Calculations on tetragonal VTiBa2O6 (P4/mmm, #123) with r2SCAN yield a magnetization M of 0.00 μB per atom.
Calculations on tetragonal In6HgSm (P4/mmm, #123) with r2SCAN yield an average volume per atom of 25.5 A^3/atom.
With rev-vdW-DF2, we obtain for tetragonal LiCN (P4/nmm, #129) a ρ of 1.41 g/cm^3 and an energy above the convex hull of competing phases of 439 meV/atom. Experiment gives LiCN (orthorhombic, Pnma) a density of 1.0755 g/cm³.
With r2SCAN, we obtain for hexagonal InAuMg (P-62m, #189) an E_form of -0.42 eV per atom.
With r2SCAN, we obtain for Pb3Te2Se (Imm2) a ρ of 7.90 g/cm^3, an energy above the convex hull of competing phases of 18 meV/atom and an E_coh per atom of 3.13 eV per atom.
Calculations on tetragonal YbBrF (P4/nmm, #129) with PBE yield an average volume per atom of 23.1 A^3/atom.
Calculations on monoclinic Mg2CuO3 (C2/c, #15) with r2SCAN yield an E_form of -2.18 eV per atom.
Calculations on orthorhombic Mn2MgSrO6 (Pmn2_1, #31) with r²SCAN+U yield a largest atomic magnetic moment of 2.60 Bohr magnetons, a magnetization of 0.00 T and an energy advantage of parallel spin alignment over the best alternative arrangement of -3.6 meV per magnetic atom.